{"formula": "Fm-3m YB12(110) on Fm-3m PbS(110)", "xc": "r2SCAN+rVV10", "remark": "this method failed a lab check: work of separation", "work of separation W_sep [J m⁻²]": 1.55}